Al<sub>2</sub>Ga<sub>2</sub>N<sub>3</sub>Sb in P3m1 was studied in PET-OMat-S (machine-learned potential), where its G<sub>H</sub> equals 43.14 GPa, its modulus of elasticity (Hill average) equals 112.8 GPa, its single-crystal elastic constant C11 equals 217.2 GPa, its single-crystal elastic constant C12 equals 87.25 GPa, its single-crystal elastic constant C13 equals 29.66 GPa and its single-crystal elastic constant C33 equals 173.5 GPa.